Simulation summary

crystal  space group  case  functional  remark  result
Nb<sub>2</sub>W  P-1  using the WMo<sub>2</sub> cell parameters  r²SCAN  -  softest optical mode frequency at q = 0 (negative if unstable) 126.1 cm^-1
PSnW<sub>2</sub>  P4mm  -  SOGGA11  -  softest optical mode frequency at q = 0 (negative if unstable) 98.67 cm^-1
ordered In<sub>0.75</sub>Al<sub>0.25</sub>As  P3m1  ε<sub>biax</sub> = -0.75% in the (0001) plane  PBEsol  -  softest optical mode frequency at q = 0 (negative if unstable) 34.96 cm^-1
BiCaO<sub>3</sub>  R3  -  SevenNet-0 (machine-learned potential)  -  softest optical mode frequency at q = 0 (negative if unstable) 93.96 cm^-1
GaIn<sub>2</sub>P<sub>3</sub>  I-4m2  ε<sub>biax</sub> = -0.75% in the (001) plane  PBEsol  -  softest optical mode frequency at q = 0 (negative if unstable) 60.67 cm^-1; isotropic average of the lattice thermal conductivity tensor at 300 K 38.43 W/mK; phonon thermal conductivity κ<sub>ph</sub> in the plane normal to c at 300 K 41.91 W/mK; mean κ<sub>lat</sub> of the monoisotopic crystal at T = 300 K 39.37 W/mK
trigonal elemental selenium  -  +1.5% uniaxial deformation along [1-100]  r2SCAN+D3(BJ)  doubtful: it relaxed to a cell whose proportions differ from the given one's by over 8%  softest optical mode frequency at q = 0 (negative if unstable) 105.2 cm^-1
NiRu<sub>2</sub>  P-3m1  -  PET-OMat-S (machine-learned potential)  -  softest optical mode frequency at q = 0 (negative if unstable) 107.8 cm^-1
Mg<sub>5</sub>O<sub>7</sub>Zn<sub>2</sub>  I4/mmm  -  PET-MAD-S 1.6+D3(BJ) (machine-learned potential)  -  softest optical mode frequency at q = 0 (negative if unstable) 99.96 cm^-1; isotropic average of the lattice thermal conductivity tensor at 300 K 19.21 W/mK; phonon thermal conductivity κ<sub>ph</sub> in the plane normal to c at 300 K 22.48 W/mK; mean κ<sub>lat</sub> of the monoisotopic crystal at T = 300 K 19.93 W/mK